hexagonal lanthana [P-3m1], defect pair of an O-site vacancy and F incorporated on the O sublattice, charge -3, spin 1, on the O site with 6 La at a mean 2.73 Å and the O site with 4 La at a mean 2.39 Å, about C1 symmetry, nucleus: La with 5 O at 2.35 to 3.01 Å and 1 F at 2.91 Å, with the most spin | r2SCAN on HSE06 geometries (remark: hardly checked against measurements for such a metal; the ground state is unsure; the orbital term is left out, and may be large; the isotropic part lacks core polarization) | ¹³⁹La isotropic hyperfine coupling constant 104 MHz | anisotropic ¹³⁹La hyperfine coupling constant b (A∥ = a + 2b) -4.04 MHz
HfZrO4 [Pc], La on Zr's site next to La on Zr's site, polar orthorhombic phase, Hf and Zr in alternate (001) planes, charge -1, spin 1/2, about C1 symmetry, nucleus: La with 8 O at 2.30 to 2.85 Å, part of the defect, 2.3 Å from the atom with the most spin | HSE06 (remark: this charge is never the stable one; the isotropic part lacks core polarization) | ¹³⁹La isotropic hyperfine coupling constant 109 MHz | anisotropic ¹³⁹La hyperfine coupling constant b (A∥ = a + 2b) 52.6 MHz